Simulation summary

| Formula | Symmetry | Case | Theory | Remark | Net spin on the atom (in its Voronoi cell) [electrons] |
|---|---|---|---|---|---|
| zinc-blende indium monophosphide | F4̄3m, #216 | antisite indium on the phosphorus sublattice, charge +2, spin 1, about C3v symmetry, nucleus: In with 4 P at 2.55 to 2.59 Å, 6.3 Å from the atom with the most spin, mean of 3 alike | PBEsol on HSE06 geometries | the ground state is unsure | 0.012 |